Formula; Space group; Method; Remark; Magnetization M [μB/atom]
ilmenite KSbO3; -; r2SCAN; -; 0.00
NdCd3P3; P63/mmc; r2SCAN; 4f moments left out; 0.00
Ta2MgN3; P6_3/mcm; r2SCAN; -; 0.00
YS2; P21/c; r²SCAN+rVV10; -; 0.00